Calculations on a Hf atom (bonded to 6 O at 1.97 to 2.19 Å; 2.4 Å from the defect's centre; 1.2 Å into the monoclinic HfO2 from the interface) at an O vacancy (charge +2; 0.8 Å into the monoclinic HfO2 from the interface) in a stack of m-HfO2(001) on a-SiO2 with PBEsol ΔSCF on HSE06 geometries (remark: atoms' shifts narrowly missed their lab check; one small model of the interface; the frozen core made Hf's shifts 21% too large in test molecules) yield a core-level Hf 4f binding-energy shift (relative to the same atom without the defect) of 0.86 eV, an initial-state part of the Hf 4f shift (relative to the same atom without the defect) of 0.94 eV and a final-state (screening) part of the Hf 4f shift (relative to the same atom without the defect) of -0.08 eV.

Calculations on a pair made of substitutional Sn on the Hf site and substitutional N on the O site in m-hafnium oxide (charge +1, on the O site with 3 Hf at 2.04 to 2.14 Å, atom: Hf with 6 O at 2.04 to 2.26 Å and 1 N at 2.20 Å, 2.2 Å from the defect) with PBEsol ΔSCF on r2SCAN geometries (remark: such values missed their lab check, which had only other elements; the frozen core may make Hf's shifts 10 to 20% too large) yield a core-level Hf 4f binding-energy shift (relative to the perfect crystal) of 0.10 eV.

Calculations on a Hf atom (bonded to 6 O at 2.02 to 2.16 Å; 2.4 Å from the defect's centre; 3.9 Å into the orthorhombic Hf0.5Zr0.5O2 from the interface) at an O vacancy (charge +2; 4.5 Å into the orthorhombic Hf0.5Zr0.5O2 from the interface) in a stack of layer of (100)-oriented o-Hf0.5Zr0.5O2 with an amorphous SiO2 underlayer with HSE06 ΔSCF (remark: atoms' shifts narrowly missed their lab check; one small model of the interface; the alloy is an ordered stand-in; includes a wider rearrangement of the stack; the frozen core made Hf's shifts 21% too large in test molecules) yield a core-level Hf 4f binding-energy shift (relative to the same atom without the defect) of 0.41 eV.

Calculations on a Hf atom (bonded to 4 O at 2.07 to 2.12 Å and 3 N at 2.42 to 2.61 Å; 2.6 Å from the defect's centre; 0.8 Å into the amorphous HfO2 from the interface at the N face (000-1) of GaN) at an N dangling bond (backed by three Ga) (charge -1; 0.9 Å into the GaN from the interface at the N face (000-1) of GaN) in a stack of HfO2 layer on the (0001) surface of GaN with r2SCAN ΔSCF on HSE06 geometries (remark: atoms' shifts narrowly missed their lab check; one small model of the interface; the frozen core made Hf's shifts 21% too large in test molecules) yield a core-level Hf 4f binding-energy shift (relative to the same atom without the defect) of -0.18 eV.

Calculations on a Hf atom (bonded to 5 O at 2.03 to 2.76 Å; 1.8 Å from the defect's centre; 0.5 Å into the amorphous HfO2 from the interface) at an O vacancy (charge -2; 0.5 Å into the amorphous HfO2 from the interface) in a stack of a-HfO2/a-Al2O3 stack with HSE06 ΔSCF (remark: atoms' shifts narrowly missed their lab check; one small model of the interface; includes a wider rearrangement of the stack; the frozen core made Hf's shifts 21% too large in test molecules) yield a core-level Hf 4f binding-energy shift (relative to the mean line inside the amorphous HfO2 without the defect) of -1.09 eV.

Calculations on a Hf atom (bonded to 4 O at 2.01 to 2.10 Å, 1 H at 2.29 Å and 1 N at 2.43 Å; bonded to the added H; 2.5 Å into the monoclinic HfO2(001) from the electrode's outer plane) at interstitial H (1.8 Å into the monoclinic HfO2(001) from the electrode's outer plane) in a stack of m-HfO2(001) between two TaN(001) contacts with r2SCAN ΔSCF (remark: atoms' shifts narrowly missed their lab check; one small model of the interface; the stack has a lower, rebuilt form; without the defect, a final state screened by an electron from the metal, up to 1 eV under the poorly screened one; a final state screened by an electron from the metal, up to 1 eV under the poorly screened one; the frozen core made Hf's shifts 21% too large in test molecules) yield a core-level Hf 4f binding-energy shift (relative to the same atom without the defect) of 0.50 eV.

Calculations on a Hf atom (bonded to 7 O at 2.02 to 2.55 Å and 1 Cl at 2.63 Å; bonded to the added Cl; 3.1 Å into the amorphous HfO2 from the electrode's outer plane) at Cl on O's site (1.9 Å into the amorphous HfO2 from the electrode's outer plane) in a stack of amorphous HfO2 sandwiched between Ti3AlC(001) electrodes with PBEsol ΔSCF on r2SCAN geometries (remark: atoms' shifts narrowly missed their lab check; one small model of the interface; the stack's own moments are left out; without the defect, a final state screened by an electron from the metal, up to 1 eV under the poorly screened one; a final state screened by an electron from the metal, up to 1 eV under the poorly screened one; the frozen core made Hf's shifts 21% too large in test molecules) yield a core-level Hf 4f binding-energy shift (relative to the same atom without the defect) of 0.20 eV, an initial-state part of the Hf 4f shift (relative to the same atom without the defect) of 0.25 eV and a final-state (screening) part of the Hf 4f shift (relative to the same atom without the defect) of -0.05 eV.

With r2SCAN ΔSCF on HSE06 geometries, we obtain for a Hf atom (bonded to 5 O at 1.93 to 2.17 Å; 2.2 Å from the defect's centre; 0.8 Å into the amorphous SiO2 from the SiO2/Hf0.5Zr0.5O2 interface nearest the channel's lower face) at an O vacancy (charge 0; 0.8 Å into the amorphous SiO2 from the SiO2/Hf0.5Zr0.5O2 interface nearest the channel's lower face) in a stack of Hf0.5Zr0.5O2/SiO2 on a (001)-oriented silicon substrate (remark: atoms' shifts narrowly missed their lab check; one small model of the interface; atoms move off their sites; without the defect, a final state kept from drawing electrons into an empty level; a final state kept from drawing electrons into an empty level; the frozen core made Hf's shifts 21% too large in test molecules) a core-level Hf 4f binding-energy shift (relative to the same atom without the defect) of -0.36 eV.

Calculations on a Hf atom (bonded to 6 O at 1.95 to 2.33 Å; 3.3 Å from the defect's centre; 3.3 Å into the amorphous HfO2 from the SiO2/HfO2 interface nearest the channel's lower face) at an O vacancy (charge 0; 4.8 Å into the amorphous HfO2 from the SiO2/HfO2 interface nearest the channel's upper face) in a stack of HfO2/SiO2 on a (110)-oriented silicon substrate with r2SCAN ΔSCF on HSE06 geometries (remark: atoms' shifts narrowly missed their lab check; one small model of the interface; a final state kept from drawing electrons into an empty level; the frozen core made Hf's shifts 21% too large in test molecules) yield a core-level Hf 4f binding-energy shift (relative to the mean line inside the amorphous HfO2 without the defect) of -0.04 eV.

With PBEsol ΔSCF on r2SCAN geometries, we obtain for C on Al's site next to Hf on Al's site in alpha-Al2O3 (R-3c) (charge +2, atom: Hf with 6 O at 2.02 to 2.06 Å, part of the defect) (remark: such values missed their lab check, which had only other elements; the frozen core may make Hf's shifts 10 to 20% too large) a core-level Hf 4f binding-energy shift (relative to Hf on Al's site at charge +1) of -0.42 eV.

Calculations on a Hf atom (bonded to 7 O at 2.03 to 2.35 Å; 2.8 Å from the defect's centre; 3.1 Å into the amorphous HfO2 from the interface) at an O vacancy with added H (charge +1; 1.7 Å into the amorphous HfO2 from the interface) in a stack of HfO2/Si(001) interface with r2SCAN ΔSCF on HSE06 geometries (remark: atoms' shifts narrowly missed their lab check; one small model of the interface; atoms move off their sites; the passivant doesn't stay bonded at the defect; the frozen core made Hf's shifts 21% too large in test molecules) yield a core-level Hf 4f binding-energy shift (relative to the mean line inside the amorphous HfO2 without the defect) of 0.25 eV.

With HSE06 ΔSCF on r2SCAN geometries, we obtain for Hf on La's site next to interstitial H in hexagonal La2O3 (P-3m1) (charge 0, on the O site with 4 La at 2.37 to 2.45 Å, atom: Hf with 6 O at 2.09 to 2.18 Å, part of the defect) (remark: such values missed their lab check, which had only other elements; the frozen core may make Hf's shifts 10 to 20% too large) a core-level Hf 4f binding-energy shift (relative to Hf on La's site at charge +1) of -0.13 eV.